Computed values

amorphous TiSi2O6, one H2O molecule | transition-state theory on PBE0-D3(BJ) on r2SCAN+rVV10 geometries (remark: not checked against measurements; a learned potential made the glass; uncertain by an order of magnitude or more; a real film may be far more permeable; in some cells one of the path's saddles is unconfirmed, so the barrier may be too low, or a lower path may be missing) | common logarithm of the infinite-dilution permeability in mol m⁻¹ s⁻¹ Pa⁻¹ at T = 200 °C (median of 5 supercells): -18.7 | common logarithm of the infinite-dilution permeability in mol m⁻¹ s⁻¹ Pa⁻¹ at T = 400 °C (median of 5 supercells): -17.8 | common logarithm of the infinite-dilution permeability in mol m⁻¹ s⁻¹ Pa⁻¹ at T = 900 °C (median of 5 supercells): -16.8